Computed values

lead mercury zinc sulfide Pb2HgZnS4 (P3m1), with the lattice vectors of Cd2HgZnS4 by HISS -> calculated Eg (direct) 1.776 eV
Sc3Cu2Zn (P4/mmm), +1% uniaxial strain along [110] by HSE06 -> DOS near EF (about ±0.2 eV) 0.512 states/eV per atom, elastic strain energy 0.742 meV per atom, axial stress under uniaxial loading (tensile positive) 1.195 GPa
4H-silicon carbide by HSE06+BSE -> refractive index at 589 nm including excitonic effects 2.659 [observed: refractive index = 2.6 (4H, 300 K, approximate, below the gap and above infrared absorption bands)]
dimolybdenum carbide (Pnnm), with the lattice vectors of Nb2C by r2SCAN+D3(BJ)+SOC -> DOS near EF (about ±0.2 eV) 0.612 states/eV per atom
Hg2Zn4S5Se (R3m), +1% biaxial strain in the (0001) plane by r2SCAN -> V/N 22 Å^3/atom
Hf-Nb-In compound HfNbIn (I4mm) by PET-OMat-S (machine-learned potential) -> lowest optical-branch frequency at the BZ center (negative for an imaginary mode) 135.0 cm^-1
strontium hexafluorozirconate (P312) by MS2 -> calculated band gap Eg 7.7 eV
Ca4TeSBr2 (P2/m) by r2SCAN+D3(BJ)-ATM+SOC -> DOS near EF (about ±0.4 eV) 0.452 states/eV per atom
La-In-Ga-Sn compound LaInGaSn (Pmmm) by r2SCAN -> a 4.515 Å, lattice constant b 4.629 Å, unit-cell parameter c 4.901 Å, ρ_calc 7.168 g/cm3, mean NN distance 3.233 Å
CoNi3 (R-3m), +2.4% biaxial strain in the (0001) plane by r2SCAN -> relative change in the (0001) interplanar spacing -1.306 %
magnesium zinc oxide MgZn6O7 (Imm2) by r2SCAN -> effective mass of electrons 0.22 m0
Hg6SSe4Te (P3m1) by r2SCAN -> ρ_calc 7.762 g/cm3, mean NN distance 2.663 Å, a 4.385 Å, unit-cell parameter c 21.57 Å, average distance from the Hg site to its 4 nearest neighbors 2.691 Å
VMoSiGe3 (Cm) by LDA -> DOS near EF (about ±0.4 eV) 0.372 states/eV per atom
B1 rubidium chloride by LDA -> bulk modulus B0 22 GPa [observed: bulk modulus = 15.6 GPa (NaCl structure, 298 K, adiabatic)]
CuInSe2 (Pm), at 0.5 GPa by PET-OMAD-S+D3(BJ) (machine-learned potential) -> lowest optical-branch frequency at the BZ center (negative for an imaginary mode) 86.50 cm^-1
Li4Ge4As3P (R3m) by PBEsol (remark: doubtful: the cell and its end members may not have kept one structure) -> E_mix (ref. LiGeP and LiGeAs, both R3m) 1.493 meV per atom
Hf2BC (Amm2) by PBEsol -> DOS near EF (about ±0.2 eV) 0.325 states/eV per atom, average Fermi velocity 5.100 10⁵ m/s, Hill-averaged shear modulus GH 162.3 GPa, E_Hill 390.8 GPa, Poisson's ratio (Voigt–Reuss–Hill average) 0.204, longitudinal wave velocity of the polycrystalline aggregate 5.745 km/s
Cd7S6Se (R3m) by PET-OMAD-S+D3(BJ) (machine-learned potential) -> Hill-averaged shear modulus GH 15.00 GPa, E_Hill 41.70 GPa, elastic stiffness c11 88.94 GPa, elastic stiffness c12 53.03 GPa, elastic stiffness c13 47.98 GPa, elastic stiffness c33 94.87 GPa
Ta-W-Ti compound Ta2WTi (Fm-3m) by rMS-RPBEl -> V/N 17 Å^3/atom
gallium aluminum phosphide GaAlP2 (P-4m2), shear strain of +2.25% between the [100] and [001] directions by r2SCAN -> mean NN distance 2.354 Å, minimum first-shell coordination distance d_min of Ga 2.356 Å, distance from gallium to the furthest atom in its first coordination sphere 2.378 Å
barium calcium fluoride BaCaF2 (R-3m) by PBEsol -> formation energy -2.9 eV/atom
HgHfF6 (R-3) by PBEsol (remark: without LO-TO splitting) -> maximum zone-center phonon frequency (no LO-TO splitting) 627 cm^-1
CuAgCdSnS2Se2 (P1) by r2SCAN -> V/N 24 Å^3/atom
lithium gold hydride LiAuH2 (R-3m), +1.5% strain applied along the [0001] axis by PBEsol -> calculated band gap Eg 0.0 eV